HSE06 on r2SCAN geometries predicts that an O atom (bonded to 2 In and 1 Ga; 2.94 Å from the defect) at an O vacancy holding one H (charge +1; as H on metal; the missing O was bonded to 1 In, 1 Ga and 1 Zn; nearest metals In at 2.1 Å, Zn at 2.4 Å, Ga at 3.3 Å, In at 3.5 Å and Zn at 3.7 Å) in low-density a-InGaZnO4 (ρ = 5.24 g/cm³) (remark: such values missed their lab check; a learned potential made the glass; includes a lasting rearrangement of the glass) has a NQCC C_Q for ¹⁷O of 5.58 MHz.